Compound	Symmetry	Functional	Result
AlTlCu2Se3S	P1	DFT (r2SCAN)	theoretical density 5.735 g cm⁻³; mean nearest-neighbour (NN) spacing 2.371 Å; a 5.663 Å; b-axis lattice constant 5.663 Å; cell length c 6.915 Å; average distance between Se and its 4 nearest neighbours 2.492 Å
BiYO2S	P3m1	DFT-PBEsol	theoretical density 7.034 g cm⁻³; mean nearest-neighbour (NN) spacing 2.396 Å; a 3.836 Å; cell length c 6.707 Å; mean Y-site bond distance (CN = 4) 2.278 Å
W2V2Si3Ge	Pm	DFT (r2SCAN)	theoretical density 9.111 g cm⁻³; mean nearest-neighbour (NN) spacing 2.487 Å; a 5.192 Å; b-axis lattice constant 2.979 Å; cell length c 7.382 Å; lattice parameter β (conventional cell) 90.02 deg
AgNa2YCl6	R3	DFT-PBEsol	theoretical density 3.023 g cm⁻³; mean nearest-neighbour (NN) spacing 2.651 Å; a 6.884 Å; cell length c 18.28 Å; mean Ag-site bond distance (CN = 6) 2.732 Å